Formula	Case	Theory	Remark	Harmonic frequency [cm^-1]	Fundamental frequency in the Morse oscillator model [cm^-1]	Harmonic vibrational frequency upon H-to-D isotopic substitution [cm^-1]
otherwise H-covered Si(001)-2×1	band of the symmetric Si-H stretch of SiH3 bonded to Ge (one mode per cell) at the reacting site after the step SiH4(g) → SiH3* + H* (at the two atoms of one dimer (bare Si and bare Ge)), 2.4 nm² cell	r2SCAN+rVV10	the product may have lower forms	2199	2122	1564